ordered Ba$_{0.5}$Ca$_{0.5}$Au (P4/mmm, #123) / PET-OMat-S (machine-learned potential) / formation energy -0.73 eV per atom
YSc$_{3}$Al$_{2}$N$_{6}$ (P2/m, #10) / HSE06 hybrid DFT / mean distance from the Al site to its 6 nearest neighbours 2.193 Å
CrSbF6 (R-3), +1.5% shear strain between [1-100] and [0001] / HSE06 hybrid DFT / mean distance to the nearest neighbour 1.948 Å / shortest distance from Sb to its first shell of neighbours 2.188 Å / longest distance from Sb to its first shell of neighbours 2.199 Å
IrAgCu2Al4 (Cmm2) / r2SCAN meta-GGA / electron-phonon coupling constant λ 0.536 / electrons' mean free path at 300 K 5.960 nm
Cs$_{4}$TlI$_{4}$Cl (I4, #79), -1.6% uniaxial strain along [100] / r2SCAN meta-GGA / energy relative to the unstrained cell 0.671 meV/atom / uniaxial stress, positive in tension -0.249 GPa
MoCoSi (P-62m), on the lattice of TiCoSi / AM05 / calculated band gap 0.00 eV
Cd$_{3}$HgZn$_{2}$Se$_{6}$ (Cm, #8) / r2SCAN meta-GGA / formation energy -0.68 eV per atom
ZrTi$_{2}$Pd$_{3}$Zn$_{6}$ (Imm2, #44) / r2SCAN meta-GGA / density of states within about 0.4 eV of the Fermi level 0.446 states/eV per atom
AgBS2 (I-42d) / DFT (PBEsol) / lowest optical phonon at the zone centre (negative if imaginary) 40.45 cm⁻¹ / mean electronic relative permittivity 8.058 / long-wavelength refractive index (mean over directions) 2.839
ScPt$_{2}$Sn (P6$_{3}$/mmc, #194) / PET-OMat-S (machine-learned potential) (remark: without LO-TO splitting) / highest zone-center phonon 207 cm⁻¹
Zn$_{2}$ScAl$_{3}$O$_{8}$ (R$\bar{3}$m, #166) / DFT-LDA / volume 9.7 Å³ per atom
Ca$_{4}$Bi$_{6}$O$_{13}$ (Amm2, #38) / r²SCAN+D3(BJ) / electron effective mass 0.37 electron masses
RhPd (P-6m2), on the lattice of PtPd / DFT (PBEsol) / mean distance to the nearest neighbour 2.720 Å / mean distance from the Rh site to its 12 nearest neighbours 2.759 Å
AlSiO3 (P-31m) / rMS-RPBEl / volume 11.6 Å³ per atom
ordered Cd$_{0.2}$Hg$_{0.6}$Zn$_{0.2}$S (R3m, #160) / optB88-vdW / volume 25.4 Å³ per atom
CrPt$_{2}$Pd (P4/mmm, #123) / r2SCAN meta-GGA / formation energy -0.28 eV per atom